Computed values

Calculations on a neutral vacancy on the Mg sublattice in RhMg<sub>2</sub> in I4/mmm with r2SCAN with the RPA's correction yield an energy of a vacancy of Mg with the RPA's correction of 2.36 eV.